First-principles data

r2SCAN predicts that HfMn3 (I4mm) has a theoretical Eg of 0.00 eV. r2SCAN gives Ag2In2S5Zn (Cm) a net magnetic moment μ of 0.00 μB/atom. a fit to the RPA's screening (on r²SCAN's bands) gives KO4Re (I4_1/a) a range-separation parameter of 1.37 Å⁻¹. r2SCAN predicts that Cr3Rh7 (310) (C2/m) has a surface formation energy of 2.39 J/m².